With PBEsol (partly with r2SCAN force constants) + T-matrix and Boltzmann transport, we obtain for Sc replacing C in 3C-silicon carbide (defect charge +1, off-center Sc resembling an interstitial next to a vacancy, scattering by free carriers excluded, 1e20 defects per cm³) (remark: the same calculation in r2SCAN missed its lab check on dopants that give free carriers; the defect's scattering is probably a little low; may not be converged in the phonon mesh; from a small supercell, whose images affect the defect strongly) a reduction of the lattice thermal conductivity at 300 K of 64 % and an added thermal resistivity at 300 K of 3.7 m K/kW.